{"compound": "α-cristobalite SiO2(101) surface with 4.9 single silanol groups per nm²", "system": "band of the rock of CH3 bonded to C (the 3rd highest in wavenumber of 3 such; one mode per cell) at the reacting site after the step O-H* + Mo(NtBu)2(NMe2)2 → O-Mo(NtBu)2(NMe2)* + HNMe2, 1.6 nm² cell", "method": "PBEsol", "remark": "not checked against measurements; the product may have lower forms; less sure, as it couples to atoms that were held", "IIR per cell (E ⊥ surface) [km/mol]": 0.6}